{"compound": "rhombohedral K2LiOs2O6", "space_group": "R-3", "method": "GGA-PBE", "highest spin moment of any atom [Bohr magnetons]": 0.244}
{"compound": "TaNbNi6", "space_group": "Pmm2", "method": "rSCAN", "density of electronic states g(E) within roughly 0.2 eV on either side of the Fermi level [states/eV per atom]": 0.593}